[HSE06 hybrid DFT] GdTbAg2Se4 (space group Cmm2, no. 35) (remark: 4f levels left out): calculated least direct gap = 1.82 eV